We ran DFT-PBE on LiBiSn$_{2}$O$_{6}$ (R3, #146) (under an applied pressure of 6 GPa) and found that its hole eff. mass (directional harmonic avg.) is 1.548 m0.
We ran RPBE on ordered Ba$_{0.5}$Ca$_{0.5}$TiO$_{3}$ (Pm, #6) and found that its hole eff. mass (directional harmonic avg.) is 1.213 m0.
We ran DFT-r2SCAN on YLuAl2O6 (P-3m1, no. 164) (uniaxial strain ε = +1.2% along [0001]) and found that its hole eff. mass (directional harmonic avg.) is 1.290 m0, its ΔE vs. the undeformed cell is 0.873 meV/atom and its uniaxial stress σ (positive in tension) is 2.163 GPa.
We ran vdW-DF-cx on ordered In$_{0.5}$Ga$_{0.5}$S (P-6m2, #187) (uniaxial [1-100] strain of -1.5%) and found that its hole eff. mass (directional harmonic avg.) is 0.355 m0.
We ran DFT-PBEsol on ScInN2 (P4/mmm) (remark: doubtful) and found that its hole eff. mass (directional harmonic avg.) is 0.519 m0.
When nitratine (nitrate of soda) (R-3c, #167) is calculated with DFT (LDA) (remark: doubtful), the hole eff. mass (directional harmonic avg.) is 6.692 m0.
We ran DFT (LDA) on SnTeO$_{4}$ (Cmmm, #65) and found that its hole eff. mass (directional harmonic avg.) is 0.615 m0.
When SnWO$_{5}$ (Pmn2$_{1}$, #31) ((001) in-plane biaxial strain of -2%) is calculated with vdW-DF2, the hole eff. mass (directional harmonic avg.) is 2.257 m0.
We ran PW91 on Li$_{2}$ZrWO$_{6}$ (R3, #146) ((0001) in-plane biaxial strain of -4.5%) and found that its hole eff. mass (directional harmonic avg.) is 1.759 m0, its ΔE vs. the undeformed cell is 31.90 meV/atom and its half-trace of the in-plane stress tensor (compression negative) is -10.95 GPa.
We ran DFT-PBE on Y$_{3}$Sc$_{2}$InN$_{6}$ (P3m1, #156) and found that its hole eff. mass (directional harmonic avg.) is 0.429 m0.
We ran DFT (LDA) on In2PI (P-6m2) and found that its hole eff. mass (directional harmonic avg.) is 0.709 m0.
When ordered Mg$_{0.5}$Cd$_{0.25}$Zn$_{0.25}$O (Pm, #6) is calculated with DFT-PBE, the hole eff. mass (directional harmonic avg.) is 0.856 m0.
We ran DFT-r2SCAN on Li2TaNbO6 (P4/mmm) (remark: doubtful) and found that its hole eff. mass (directional harmonic avg.) is 1.652 m0.
When BaPbHf$_{2}$O$_{6}$ (P4/mmm, #123) ((001) in-plane biaxial strain of -2.4%) is calculated with DFT-PBEsol, the hole eff. mass (directional harmonic avg.) is 0.496 m0, the ΔE vs. the undeformed cell is 22.50 meV/atom and the half-trace of the in-plane stress tensor (compression negative) is -10.97 GPa.
When α-quartz silicon(IV) oxide (P3$_{2}$21, #154) (under an applied pressure of 10 GPa) is calculated with PBE+D3(BJ) (remark: doubtful), the hole eff. mass (directional harmonic avg.) is 3.776 m0.
We ran DFT-PBEsol on NaAgTa$_{2}$O$_{6}$ (R3, #146) (under an applied pressure of 2 GPa) (remark: doubtful) and found that its hole eff. mass (directional harmonic avg.) is 1.963 m0.